[r2SCAN+rVV10] Ba-Au-Bi compound Ba2AuBi (space group Fm-3m, no. 225): formation enthalpy = -1.0 eV/atom
[r2SCAN+U] CuFe2V3O12 (space group P-1): formation enthalpy = -1.9 eV/atom
[r2SCANh] tungsten(VI) oxide (WO3) (space group P2_1/c, no. 14): formation enthalpy = -2.3 eV/atom; vs experiment: WO3 (monoclinic, P21/c): formation enthalpy = -842.7 kJ/mol, or -2.184 eV/atom (298 K)
[r2SCAN+rVV10] Y5Si2Bi2 (space group Cmce, no. 64): formation enthalpy = -1.0 eV/atom
[r2SCAN+rVV10] Sc3Se3S (space group Pm-3m): formation enthalpy = -1.9 eV/atom
[r2SCAN] Sc6RhTe2 (space group P-62m): formation enthalpy = -0.9 eV/atom
[r2SCAN] vanadium rhenium oxide VReO4 (space group C2/m, no. 12): formation enthalpy = -2.2 eV/atom
[r2SCAN] Fe-Ir compound FeIr8 (space group I4/mmm, no. 139): formation enthalpy = 0.0 eV/atom
[r2SCAN] zirconium palladium nitride Zr4Pd2N (space group Fd-3m, no. 227): formation enthalpy = -1.0 eV/atom
[r2SCAN] silver chromium oxide Ag2CrO2 (space group P-3m1, no. 164): formation enthalpy = -1.3 eV/atom
[r2SCAN] Nb4MoMn (space group P4/mmm): formation enthalpy = 0.0 eV/atom
[r2SCAN] titanium vanadium carbide Ti5VC6 (space group C2/m, no. 12): formation enthalpy = -0.9 eV/atom
[r2SCAN] BaNdGaO4 (space group I4mm): formation enthalpy = -2.9 eV/atom
[r2SCAN] Hf5Ge3N (space group P6_3/mcm, no. 193): formation enthalpy = -1.1 eV/atom
[r2SCAN] calcium gallium silicide Ca3Ga2Si2 (space group Immm, no. 71): formation enthalpy = -0.6 eV/atom
[r2SCAN] yttrium iridium germanide Y2IrGe (space group P2_1/m, no. 11): formation enthalpy = -0.9 eV/atom